First-principles data

formula, space group, system, theory, calculated bandgap [eV], expt.
TeCl, C2/m, -, HSE06+D3(BJ), 1.57, -
orthorhombic CaO2, Immm, -, HSE06, 4.06, -
trigonal InAlWO6, P-31c, -, HISS, 4.83, -
triclinic VNIBr3, P-1, -, HSE06+D3(BJ), 2.10, -
NaTl3Br4, Cmmm, "+3% uniaxial strain along [010], other dimensions held", LDA, 1.96, -
orthorhombic Zr3B4, Immm, -, SG4, 0.00, -
cubic ScNiSn, F-43m, -, HSE06, 0.00, -
W2Al, I4/mcm, -, optB88-vdW, 0.00, -
monoclinic SiO2, P2_1/c, -, rev-vdW-DF2, 5.46, SiO2 (amorphous): band gap 9.1 eV
hexagonal PtIr2Cu3, P-6m2, -, HSE06, 0.00, -
rhombohedral V2MoN3, R32, -, vdW-DF-cx, 0.00, -
trigonal GeS2, P3_121, "(0001) biaxial strain, ε = +0.75%", HISS, 3.65, "unstrained GeS2 (amorphous): optical gap 3.2 eV (298 K, approximate)"
VAuGa2, P4/mmm, -, HSE06, 0.00, -
tetragonal Sr2HfS4, I4/mmm, using the Ba2HfS4 cell parameters, PBE0, 2.22, -
monoclinic CaHfGeO5, C2/c, -, HSE06, 5.70, -
rhombohedral Al8PAs5Sb2, R3m, -, LDA, 0.42, -